Computed values

formula & symmetry & case & theory & electron affinity (EA) [eV] \\
\hline
Sr2GeF8(100) surface & C2/m & terminated by Sr over 3 F, from the bulk band edges & r²SCAN & 0.50 \\
tristrontium tungstate(111) surface & C2/m & terminated by O over O and O, from the bulk band edges & r²SCAN & 2.29 \\
BiSiTe3(11-26) surface & P-31m & terminated by Te (out of BiSiTe3) over Si0.5Te1.5 (out of BiSiTe3), BiSi0.5Te1.5 (out of BiSiTe3), BiSiTe2 (out of BiSiTe3) and BiSiTe3, from the bulk band edges & r2SCAN+rVV10 & 4.08 \\
BaZn(CO3)2(10-14) surface & R-3 & terminated by O over O and CO, from the bulk band edges & r²SCAN & 1.81 \\
InGeTe3(10-13) surface & P-31m & terminated by Te over Te, half a layer of Ge, Te, In, Te and Te, from the bulk band edges & r2SCAN+rVV10 & 4.71 \\
C12H12Cl4Cu2N6(001) surface & C2/c & terminated by H over CH, H (out of CuH), C (out of C2H), C, Cl, N, C, CH (out of C2H), Cu (out of CuH), C and NH2Cl, from the bulk band edges & r2SCAN+rVV10 & 3.93 \\
litidionite (KNaCuSi4O10) & - & (001) facet, terminated by 2 O over NaCu, from the bulk band edges & HSE & 3.31 \\
YPSe3S(011) surface & P-1 & terminated by Se (out of YSe) over Se, P, Y (out of YSe) and S, from the bulk band edges & HSE & 4.34 \\